DFT results

Formula & Symmetry & Method & Remark & Result \\
\hline
titanium tantalum oxide (TiTaO$_{4}$) & I4$_{1}$md, tetragonal & r2SCAN+U & with a line 97% as strong at 302 cm⁻¹ & wavenumber of the most intense infrared absorption band 495 cm^-1 \\
Cu$_{2}$MgP$_{2}$O$_{8}$ & P2$_{1}$/c, monoclinic & r2SCAN+U & - & wavenumber of the most intense infrared absorption band 1077 cm^-1; maximum IR mode intensity 2152 km/mol per formula unit; total integrated infrared absorption intensity per unit volume 53.41 km/mol per Å³; IR intensity ratio I$_{max}$/ΣI 26 %; frequency of the highest optical mode at q = 0 neglecting LO–TO splitting 1129 cm^-1 \\
MnMgB$_{2}$O$_{5}$ & P$\bar{1}$, triclinic & r2SCAN+U & with a line 89% as strong at 1147 cm⁻¹ & wavenumber of the most intense infrared absorption band 1400 cm^-1 \\
Fe$_{5}$SiO$_{8}$ & P2$_{1}$/c, monoclinic & r2SCAN+U & with a line 82% as strong at 424 cm⁻¹ & wavenumber of the most intense infrared absorption band 814 cm^-1 \\
lanthanum manganese titanium oxide (La$_{2}$MnTiO$_{6}$) & P2$_{1}$/c, monoclinic & r2SCAN & with a line 86% as strong at 203 cm⁻¹ & wavenumber of the most intense infrared absorption band 348 cm^-1 \\